{"formula": "VO2F", "sg": "Cmcm", "xc": "r2SCAN meta-GGA", "density [g/cm³]": 3.39, "energy above competing phases [meV/atom]": 38, "cohesive energy [eV/atom]": 5.41}
{"formula": "MnPd3O4", "sg": "Cmmm", "xc": "HSE06 hybrid DFT", "largest atomic moment [μB]": 4.11, "magnetisation [T]": 0.00}